Calculated properties

La₃YCu₂O₈ (P4mm, No. 99) by r²SCAN+U → La 5d electron count per atom (filled states) 1.2, barycentre of the filled part of the La 5d band referenced to the valence band edge Ev -2.17 eV, La 4f electron count per atom (filled states) 0.2, barycentre of the filled part of the La 4f band referenced to the valence band edge Ev -1.15 eV, Y 4d electron count per atom (filled states) 1.2, barycentre of the filled part of the Y 4d band referenced to the valence band edge Ev -2.20 eV
NaZr₄S₈ (R-3m, No. 166) by r²SCAN+rVV10 → formation energy from the elements -1.8 eV atom⁻¹